{"compound": "bare NiAl(110)", "system": "surface Ni atom (bonded to 6 Al and 4 Ni, and to C of the adsorbate; 0.1 Å below the adsorbate-free surface's top heavy atom; one of 2 alike) beside reacted ZnMe2 (split into CH3Zn (on Al and Ni) and CH3 (on Al and Ni)), coverage 1.08 per nm²", "method": "r2SCAN+rVV10", "remark": "other products may be lower", "shortest bond length Ni-Al [Å]": 2.43, "longest bond length Ni-Al [Å]": 2.55, "shortest bond length Ni-Ni [Å]": 2.72, "longest bond length Ni-Ni [Å]": 2.92, "bond length Ni-C (to the adsorbate) [Å]": 2.23}